Computed values

Within DFT-PBEsol, the (0 1 0) Bi3InS6 surface [P21/m, No. 11] (6.0 Å film) is found to have an ionization energy of 5.67 eV.
the (1 0 0) K4AgCl5 surface [I4, No. 79] (19.1 Å film) was studied in DFT-PBEsol (remark: doubtful: this method may have relaxed the cell to another structure than the given one), where its ionization energy equals 4.97 eV.
Within HISS, the (1 0 0) AlB5N6 surface [C2, No. 5] (11.9 Å film) is found to have an ionization energy of 8.31 eV.
Within DFT-r2SCAN, a neutral Se vacancy (next to 1 Sn and 2 Ti) in a sheet of ZrTi2Sn2Se10 (30-atom cell) is found to have an ionization energy of 5.35 eV.
Within mBEEF, a sheet of CuRuBr6 [C2/m] (1 layer) is found to have an ionization energy of 6.83 eV.
the (0 1 0) ScCoP surface [Pnma, No. 62] (7.4 Å film) was studied in r²SCAN+rVV10, where its ionization energy equals 4.08 eV.
A film, in (110) orientation, of CuGaTe2 (copper gallium telluride) (about 8 Å thick, with S for the outermost Te) was studied in DFT-HSE06, where its ionization energy equals 5.56 eV.
The (001) surface of LiO [Pnma] (9.2 Å film) was studied in DFT-PBEsol, where its ionization energy equals 3.87 eV.
Within DFT-PBEsol, the (1 0 0) Rb2NiH4 surface [I4/mmm, No. 139] (14.6 Å film) is found to have an ionization energy of 3.29 eV.
A two-dimensional (2D) nanosheet of SnZnSSe [P3m1, No. 156] (2 layers) was studied in HISS (remark: doubtful), where its ionization energy equals 5.49 eV.
A (0 1 0)-oriented surface of CsBr3 (cesium tribromide) [Pnma, No. 62] (13.1 Å film) was studied in DFT-r2SCAN, where its ionization energy equals 6.31 eV.
Within DFT-r2SCAN, the (0 1 0) ordered Si0.5Ge0.5 surface [P21/m, No. 11] (7.8 Å film, hydrogen-capped) is found to have an ionization energy of 4.70 eV.
the (1 0 0) CuIrS2 surface [C2/m, No. 12] (11.7 Å film) was studied in DFT-r2SCAN, where its ionization energy equals 4.25 eV.
Within DFT-r2SCAN, a (0 1 0)-oriented surface of ZnSe (zinc(II) selenide) [Pmmn, No. 59] (12.3 Å film) is found to have an ionization energy of 5.87 eV. When ZnSe (F-43m) is measured, the ionisation energy is 6.82 eV (vacuum-cleaved surface).
the (1 0 1) scheelite-type strontium tungstate surface (14.8 Å film) was studied in r²SCAN+SOC, where its ionization energy equals 6.15 eV.
Within DFT-HSE06, the (0001) Sr3CoC3N3 surface [P63/m, No. 176] (10.7 Å film) is found to have an ionization energy of 2.29 eV.